Within r2SCAN+rVV10, orthorhombic TlLa2CuS4 (space group Cmcm, no. 63) is found to have a formation energy relative to the convex hull of 25 meV/atom, an E_coh per atom of 5.11 eV per atom, a D_calc of 5.47 g cm⁻³ and a formation energy E_f calculated with spin–orbit coupling (SOC) of -1.686 eV per atom.